DFT results

Task: estimate the r2SCAN result for Rb2TaCl6(111) surface in Fm-3m (film thickness 5.7 Å).
Answer: density of electronic states g(E) within roughly 0.2 eV on either side of the Fermi level 1.209 states/eV per atom

Task: estimate the r2SCAN result for Mg6In2N(111) surface in Fm-3m (film thickness 10.2 Å).
Answer: γ_surf 0.64 J/m2